First-principles data

When the (001) surface of Mn4SiB4 (Immm) is calculated with r²SCAN, the electron work function is 4.95 eV.

When Sn2TeI2 (P21/m) is calculated with r²SCAN+rVV10, the magnetic moment per atom is 0.00 μB/atom.